With r2SCAN+rVV10, we obtain for LaGaSe2 in Pm a 4p-projected electron count per Se site in the occupied bands of 4.5 and an occupied Se 4p band center relative to the valence band maximum of -3.17 eV.
With r2SCAN+rVV10, we obtain for Pt<sub>3</sub>RhTe<sub>8</sub> in C2/m a 5p-projected electron count per Te site in the occupied bands of 4.1 and a band center ε_5p − E<sub>F</sub> of occupied Te states of -3.72 eV.